Calculated properties

At the GGA-PBEsol level, manganese replacing silver at the pure edge (1/2)⟨110⟩ dislocation in Ag in Fm-3m (Burgers vector 1/2⟨110⟩, line along ⟨112⟩, glide plane (111), one defect per 9.9 Å of line) shows a Mn nearest-neighbour distance in bulk of 2.84 angstrom, a Löwdin charge of Mn in the bulk of 0.43 e and a m$_{Hirshfeld}$(Mn) in the bulk of 4.02 μB.
At the r²SCAN level, an additional Mn atom in porous low-k organosilicate (SiCOH) containing two CH3 groups for every three Si (charge +1, mean over cells' lowest sites) (remark: this method missed its lab check; the glass is a bond-switching model) shows a minimum interatomic distance to Mn of 2.26 angstrom.